Compound  System  Method  Remark  min. Ti-Ti bond distance [Å]  d_max(Ti–Ti) [Å]  Length of the Ti-S bond to the adsorbed species [Å]
bare Ti(0001) slab  surface Ti atom (bonded to 9 Ti, and to S of the adsorbate; 0.1 Å below the adsorbate-free surface's top heavy atom) beside reacted EtSH (split into C2H5S (on Ti) and H (on Ti)), coverage 0.84 per nm²  r2SCAN+rVV10  other products may be lower  2.70  3.39  2.37